compound	space group	theory	enthalpy of formation [eV atom⁻¹]
Mn2OsBe3	No. 194	r2SCAN meta-GGA	-0.2